DFT results

With DFT-HSE06, we obtain for Se2F (No. 1) a calculated direct gap E_g^dir of 1.88 eV and a calculated E_gap with SO coupling of 1.81 eV.

With r2SCAN+U, we obtain for FeMg14CaO16 (No. 47) an electron effective mass m* of 0.37 m_0.

With DFT-r2SCAN, we obtain for Ti2RhAl (I4/mmm) a V_zz at the Rh nucleus of -1.58 ×10²¹ V/m², a quadrupole asymmetry parameter for rhodium of 0.00 and a V_zz at the Al nucleus of 0.02 ×10²¹ V/m².

Calculations on Fe4TeSe3 (No. 38) with r2SCAN+rVV10 yield an average volume of iron atoms by Bader partitioning of 13.1 Å3, an average volume of tellurium atoms by Bader partitioning of 34.8 Å3 and an average volume of selenium atoms by Bader partitioning of 30.0 Å3.

With DFT-r2SCAN, we obtain for SbO2F (No. 52) a calculated E_g of 2.43 eV.

Calculations on Au3Mg6Ba (No. 11) with DFT-r2SCAN yield a plasma frequency of 3.76 eV, an rms Fermi velocity ⟨v_F²⟩^(1/2) of 5.42 ×10⁵ m/s, a λ × ρ_0 of 20.4 ×10⁻¹⁶ Ω m², a minimum plasma energy ħω_p of 2.65 eV, a maximum plasma energy ħω_p of 5.00 eV and a resistivity–mean free path product along the best axis of 12.4 ×10⁻¹⁶ Ω m².

Measurements on Sr2SiO4 (Pnma) find a refractive index of 1.756 (orthorhombic, at 589 nm, greatest principal value). Calculations on alpha'-strontium orthosilicate with r2SCAN shifted to the HSE06 gap yield a n(0) of 1.73, a high-frequency dielectric constant of 3.01, a refractive index at 589 nm of 1.75, a birefringence Δn at long wavelengths of 0.032, a birefringence at 589 nm of 0.033 and a reciprocal dispersive power of 59.

Calculations on NaFe(SO4)2 (C2/m) with r2SCAN+U yield a shear modulus of elasticity of 31.8 GPa, an elastic modulus (E) of 76.7 GPa, a Poisson's coefficient ν of 0.21, a D_calc of 3.04 g/cm³, a bulk modulus −V(∂P/∂V) of 33.6 GPa and an elastic anisotropy index Aᵁ of 1.8.

With r2SCAN+rVV10, we obtain for ZrMgNa2Te4 (No. 10) a V/N of 28.6 Å3/atom.

Calculations on InRhDy4 (No. 216) with DFT-r2SCAN yield a R at λ = 450 nm of 57 %, a R at λ = 550 nm of 50 %, a R at λ = 633 nm of 45 % and a R at λ = 650 nm of 46 %.

Calculations on Al3FeSc3Si2 (No. 189) with DFT-r2SCAN yield a plasma frequency of 0.93 eV, an rms Fermi velocity ⟨v_F²⟩^(1/2) of 1.50 ×10⁵ m/s, a λ × ρ_0 of 99.9 ×10⁻¹⁶ Ω m², a minimum plasma energy ħω_p of 0.83 eV, a maximum plasma energy ħω_p of 1.11 eV and a resistivity–mean free path product along the best axis of 69.0 ×10⁻¹⁶ Ω m².

Calculations on Al2Ti (No. 65) with DFT-r2SCAN yield a Ti 3d partial density of states at the Fermi level per eV per Ti atom of 0.79 and an Al 3p partial density of states at the Fermi level per eV per Al atom of 0.10.